Calculated properties

tetragonal Al4Ni3Co (space group P4/mmm) by DFT (PBEsol) -> atomic volume 12 Å³/atom
orthorhombic Hg2STe (space group Pmmn) by MACE-MPA-0 (machine-learned potential) -> atomic volume 26 Å³/atom
cubic LaSc3N (space group Pm-3m) by PET-OMat-S (machine-learned potential) -> softest optical mode frequency at q = 0 (negative if unstable) 114.1 1/cm
orthorhombic Mn4Se3Te (space group Pmm2), -2.4% strain applied along the [100] axis by r2SCAN meta-GGA -> magnetization M 0.0 Bohr magnetons per atom
orthorhombic PbSi4CGe4 (space group Imm2), ε_biax = +2% in the (001) plane by PET-MAD-S 1.6 (machine-learned potential) -> strain-induced change in total energy 6.387 meV per atom, average of the two in-plane principal stresses (tension taken as positive) 2.436 GPa
orthorhombic RbTeSeO6 (space group Imma) by DFT (PBE) -> electronic DOS in a window of about ±0.4 eV centered on the Fermi energy 0.093 states/eV per atom
wolframite-type indium vanadate by DFT (PBEsol) -> εs 32
rutile (titanium dioxide) by r²SCANh -> calculated Eg (direct) 3.029 eV; vs experiment: smallest direct gap = 3.2 eV (rutile)
Se (space group Pbam) by r²SCAN+D3(BJ) (remark: doubtful: it includes the strain energy of another functional's geometry) -> energy relative to the P3121 phase 144.4 meV per atom
BaCaMn2O6 (space group P4/mmm) by DFT (PBE) (remark: not the ground state) -> ΔEf -2.2 eV atom⁻¹
GeSiCSn (space group Pmn21) by DFT (PBEsol) -> cell length a 3.729 angstrom, b 7.398 angstrom, c 5.273 angstrom, density 5.284 g cm⁻³, mean distance to the closest neighbouring atom 2.079 angstrom, distance from carbon to the closest atom in its first coordination shell 1.879 angstrom
rhombohedral Nb2CN (space group R-3m), +1.5% biaxial strain parallel to (10-10), zero out-of-plane strain by DFT (PBEsol) -> mean distance to the closest neighbouring atom 2.198 angstrom, distance from nitrogen to the closest atom in its first coordination shell 2.278 angstrom, longest N bond length in the first coordination shell 2.301 angstrom
rhombohedral strontium germanate (space group R32), at p = 10 GPa by DFT (PBE) -> hole effective mass (harmonic mean over directions) 2.204 m_e
tetragonal ZnSn4Se5 (space group I4/mmm), at p = 2 GPa by DFT (PBEsol) -> electronic DOS in a window of about ±0.2 eV centered on the Fermi energy 0.112 states/eV per atom
trigonal TaHf2S3Se3 (space group P3m1), -3.6% biaxial strain parallel to (0001), zero out-of-plane strain by DFT (PBEsol) -> calculated band gap 0.0 eV
tetragonal yttrium orthoaluminate (space group I4/mcm) by DFT-LDA -> electron effective mass m* 0.60 m_e